{"compound": "Mo5Mn6Si8", "space_group": "Pnma", "system": "(001) surface", "method": "r2SCAN meta-GGA", "surface energy γ [J/m^2]": 2.1}